Computed values

dolomite CaMg(CO3)2 [R-3] by r²SCAN+U -> formation energy from the elements -2.4 eV/atom; vs expt.: formation enthalpy = -2326.3 kJ/mol (dolomite, 298 K)